Calculated properties

[HSE06 + SOC] Sr₅Bi₂OS [P4/mmm], conduction electrons: Seebeck coefficient S at T = 600 K and doping concentration 1e+18 cm⁻³ = -484 μV/K, Seebeck coefficient S at T = 600 K and doping concentration 1e+19 cm⁻³ = -290 μV/K, Seebeck coefficient S at T = 600 K and doping concentration 1e+20 cm⁻³ = -126 μV/K, Seebeck coefficient S at T = 600 K and doping concentration 1e+21 cm⁻³ = -64 μV/K